Relaxed structures from a DFT study of the gas-phase abstraction WF6 + GeH3 → WF5 + GeH3F

They can include metastable forms and fragments. Learned potentials proposed many of the starting structures.

The products' complex (6 F, 1 Ge, 3 H and 1 W atoms, doublet), relaxed in ωB97X-D3(BJ):
11
pbc="F F F"
W 0.019 0.109 1.439
F -0.966 -0.246 -0.453
F 0.247 -1.711 1.303
F 1.557 0.332 0.309
F 0.957 0.43 3.001
F -0.474 1.829 1.011
F -1.566 -0.133 2.434
Ge -0.043 -0.159 -2.036
H 0.466 1.273 -2.086
H 0.993 -1.264 -1.919
H -1.188 -0.46 -3.002

The reactants' complex (6 F, 1 Ge, 3 H and 1 W atoms, doublet), relaxed in ωB97X-D3(BJ):
11
pbc="F F F"
W 1.173 0.994 -0.458
F 2.874 1.223 0.19
F 0.784 2.74 -0.049
F 0.609 0.48 1.213
F -0.528 0.769 -1.109
F 1.74 1.51 -2.125
F 1.564 -0.752 -0.864
Ge -1.937 -1.8 1.135
H -2.379 -0.329 1.039
H -3.12 -2.748 0.866
H -0.78 -2.088 0.161
